Q: What does r2SCAN meta-GGA give for an O atom (neighbours Ga at 1.86 Å (which has 4 O), Ga at 1.86 Å (4 O), Zn at 2.03 Å (4 O)) in InGaZnO₄ in a low-density amorphous state at 4.75 g/cm³ (quenched sample no. 3, free of defects) (remark: not checked against measurements; a learned potential made the glass)?
A: The O 1s XPS binding energy shift (initial-state approximation) referenced to the mean of all O sites in the defect-free film is 0.02 eV.